First-principles data

formula  symmetry  system  theory  density of states within about 0.4 eV of the Fermi energy [states/eV per atom]
vanadium monosulfide  P-6m2, hexagonal  B_i^0 center, 36-atom cell  GGA-PBEsol  0.687
Al4Zr2C5  R-3m  -  SCAN  0.152